1. AlGa5P6 (C222), -1.2% biaxial strain in the (001) plane: r2SCAN mh* (harmonic average over directions) 0.260 m₀, ΔE vs. the undeformed cell 2.791 meV atom⁻¹, average in-plane stress (tensile positive) -1.862 GPa